Simulation summary

* a-InGaZnO₄ obtained at a quenching rate of 3 K ps⁻¹, O atom (neighbours Ga at 1.91 Å (which has 5 O), In at 2.07 Å (5 O), In at 2.12 Å (5 O); 2.42 Å from the defect) at an O vacancy (charge +2; the missing O was bonded to 3 In and 1 Zn; nearest metals In at 2.2 Å, In at 2.3 Å, In at 2.6 Å, Zn at 2.7 Å and Ga at 3.1 Å): LAK on r²SCAN geometries (remark: such values missed their lab check; a learned potential made the glass) C_Q (e²qQ/h) of ¹⁷O 6.00 MHz, electric field gradient asymmetry parameter 0.16